Calculated properties

MS-B86bl gives a neutral native O interstitial (O_i) in rhombohedral YScO2 (R-3m, #166) (28-atom host supercell, chemical potentials taken from the elemental phases) (remark: doubtful: it includes the strain energy of another functional's geometry) an E_form of -5.39 eV.

MACE-MPA-0 (machine-learned potential) gives a neutral Li interstitial (Li_i) in rock-salt tin monoselenide (Fm-3m, #225) (32-atom supercell, Sn-rich conditions) an E_form of -0.71 eV.

HSE gives a neutral Li vacancy defect (Vac_Li) in cubic Li3SrNb4O12 (Im-3, #204) (40-atom host supercell, chemical potentials taken from the elemental phases) (remark: doubtful: it includes the strain energy of another functional's geometry) an E_form of 1.87 eV.

r²SCAN predicts that a neutral N-on-C antisite in Mn2FeC6N6 (P-31m) (30-atom cell, from the pure elements) (remark: doubtful: it includes the strain energy of another functional's geometry) has an E_form of 1.62 eV.